- sapphire (alumina), Zr_{Al}–Ga_{Al} center, charge 0, spin 1/2, about C1 symmetry, nucleus: Al with 6 O at 1.80 to 2.00 Å, 3.25 Å from the atom with the most spin: DFT-HSE06 (remark: this charge is never the stable one; the isotropic part lacks core polarization) smallest-magnitude principal component of A(²⁷Al) 13.6 MHz, intermediate-magnitude principal value of the ²⁷Al hyperfine tensor 14.6 MHz, largest-magnitude principal value of the ²⁷Al hyperfine tensor 16.5 MHz
- wurtzite AlN in P63mc, Hf on Al's site next to interstitial H, charge -1, spin 1/2, about C1 symmetry, nucleus: Al with 4 N at 1.88 to 1.90 Å, 3.2 Å from the atom with the most spin: DFT-HSE06 (remark: the isotropic part lacks core polarization) smallest-magnitude principal component of A(²⁷Al) 25.5 MHz, intermediate-magnitude principal value of the ²⁷Al hyperfine tensor 25.6 MHz, largest-magnitude principal value of the ²⁷Al hyperfine tensor 29.0 MHz